| Formula | Symmetry | Case | Theory | Remark | IP [eV] |
|---|---|---|---|---|---|
| MoWSe3Te | Pmn21, orthorhombic | 2D sheet, 2-layer | HSEsol | doubtful | 5.74 |